First-principles data

According to DFT-LDA, Sc2O3 (R-3c) has a calculated E_gap of 4.18 eV. Measurements on Sc2O3 (bixbyite, Ia-3) find a band gap of 6.3 eV.